Within r2SCAN, Cs3Tl2GaO6 (C2/m) (+0.75% (010) biaxial strain) (remark: doubtful) is found to have a harmonic mean of the directional hole effective masses of 2.107 m_e.
Tl2PbBr4 (C2/m) was studied in PBEsol, where its harmonic mean of the directional hole effective masses equals 0.394 m_e.
Within r2SCAN+rVV10, Cs2Na2NiPdSe4 (Pmm2) is found to have a harmonic mean of the directional hole effective masses of 1.816 m_e.
Within sX-LDA, face-centered cubic argon (remark: doubtful) is found to have a harmonic mean of the directional hole effective masses of 2.742 m_e.
RbTlLi2Cd2Te4 (C222) was studied in r2SCAN (remark: doubtful), where its harmonic mean of the directional hole effective masses equals 0.579 m_e.
ordered Ga0.5Al0.5N (Cm) was studied in LDA, where its harmonic mean of the directional hole effective masses equals 0.617 m_e.
Within r2SCAN, Ga5Al3Se7S (P3m1) (under 0.5 GPa) is found to have a harmonic mean of the directional hole effective masses of 0.630 m_e.
Within LDA, MgAlNO (Pmc21) is found to have a harmonic mean of the directional hole effective masses of 1.394 m_e.
Within TPSS, Ba2CaB2O6 (R-3m) is found to have a harmonic mean of the directional hole effective masses of 1.576 m_e.
Within rVV10, C5RuSe5 (C2/c) (under 8 GPa) is found to have a harmonic mean of the directional hole effective masses of 0.668 m_e.
Within PBEsol, LuSb2O4Cl (P4/mmm) is found to have a harmonic mean of the directional hole effective masses of 0.742 m_e, a modulus of rigidity (Hill average) of 49.18 GPa, a Young's modulus E in the Hill approximation of 124.7 GPa, an elastic tensor component C11 of 199.8 GPa and an elastic tensor component C12 of 114.0 GPa.
LaAg5Te4 (C2/m) was studied in r2SCAN, where its harmonic mean of the directional hole effective masses equals 0.144 m_e.
chalcopyrite AgAlSe2 (I-42d) was studied in MN15-L, where its harmonic mean of the directional hole effective masses equals 0.586 m_e.
C18H12N4 (P-1) was studied in r2SCAN+rVV10 (remark: doubtful), where its harmonic mean of the directional hole effective masses equals 0.743 m_e.
Ag2Bi2O2SSe (P4mm) was studied in TASK, where its harmonic mean of the directional hole effective masses equals 0.524 m_e.
Within PBEsol, a 2D form of WMoS3Te (remark: doubtful) is found to have a harmonic mean of the directional hole effective masses of 0.622 m_e.